{"compound": "Mg3GaN", "space_group": "Pm-3m, no. 221", "method": "the RPA on the bulk modulus (on r²SCAN's orbitals)", "bulk modulus in the random-phase approximation [GPa]": 79.4}